| Crystal | Space group | Case | Functional | Remark | Result | experiment |
|---|---|---|---|---|---|---|
| SrMg2O3 | Pmmn | - | DFT-r2SCAN | - | volume 12 Å³/atom | - |
| Y<sub>4</sub>B (yttrium boride) | Pmma | - | DFT-r2SCAN | the magnetic order is undecided | largest atomic moment 0.46 μB; magnetisation 0.21 T; size of the spin polarisation at Fermi level 4 %; lead of parallel spins over the best other order 0.0 meV per magnetic atom | - |
| Cs<sub>2</sub>Cu<sub>2</sub>Te<sub>7</sub>Se | P2<sub>1</sub> | - | r2SCAN+rVV10 | - | volume 34 Å³/atom | - |
| CaRu2O5 | Pnma | no spin | DFT-r2SCAN | - | volume 11 Å³/atom | - |
| Rh<sub>2</sub>SbTe<sub>6</sub> | P-31m | - | r2SCAN+rVV10 | - | net moment 0.0 μB/atom | - |
| CaMnHf2Se6 | C2/m | - | DFT-r2SCAN | - | volume 26 Å³/atom | - |
| SnZrHfO₆ | P2₁/c, no. 14 | - | r2SCAN+rVV10 | - | volume 12 Å³/atom | - |
| In2S3 | Cc | no spin | r2SCAN+rVV10 | - | density 4.17 g/cm³; cohesive energy 3.61 eV/atom | In2S3 (I41/amd): density 4.63 g/cm³, cohesive energy 3.45 eV per atom (heats of formation) |